DFT results

crystal  symmetry  system  method  volume [Å³ per atom]
CdHfN2  R-3m  -1.6% biaxial strain in the (0001) plane  PET-OMat-S (machine-learned potential)  12.6
TiNbAl6  P4/mmm  -  vdW-DF3-opt1  15.7
K2ZnSiS4  I-4  -  PET-OMAD-S (machine-learned potential)  23.9
CoCuSn4  P4/mmm  -  HSE03  20.6